Simulation summary

1. amorphous indium gallium zinc oxide with an atomic ratio of In:Ga:Zn = 10:1:1, In atom (bonded to 5 O; to 6 O without the defect; 2.32 Å from the defect) at an O vacancy holding two H (charge +2; as one H on metal and a hydroxyl; the missing O was bonded to 2 In and 1 Ga; nearest metals Ga at 1.8 Å, In at 2.0 Å, In at 2.3 Å, In at 3.2 Å and In at 3.5 Å): LAK on r2SCAN geometries (remark: such values missed their lab check, which had only other elements; a learned potential made the glass) quadrupole coupling C_Q of ¹¹⁵In -259 MHz